Computed values

Calculations on xenon (Fm3̄m, #225) with PET-OMat-S+D3(BJ) (machine-learned potential) yield a volume of 62.8 Å³/atom.